Within HSE06, monoclinic HfTaZrSi₆ (P2) is found to have a D(E) averaged from about 0.2 eV below to about 0.2 eV above EF of 0.215 states/eV per atom.
Within optB86b-vdW, A15 elemental tantalum is found to have a D(E) averaged from about 0.2 eV below to about 0.2 eV above EF of 1.001 states/eV per atom.
Within r2SCAN-L, cubic CdY₃C (Pm3̄m) (lattice parameters set to MgY₃C values) (remark: doubtful: the average over energy may be far from the value at the Fermi level itself, and can even change the other way) is found to have a D(E) averaged from about 0.2 eV below to about 0.2 eV above EF of 1.360 states/eV per atom.
Within N12, FeRh2In (P4/mmm) (-3% uniaxial strain along [100]) is found to have a D(E) averaged from about 0.2 eV below to about 0.2 eV above EF of 0.862 states/eV per atom, an average vF of 2.322 10⁵ m/s, a DOS spin polarization near EF of -72.06 %, a maximum local spin moment of 3.020 Bohr magnetons, a strain energy of 2.339 meV/atom and a uniaxial stress (tension positive) of -1.687 GPa.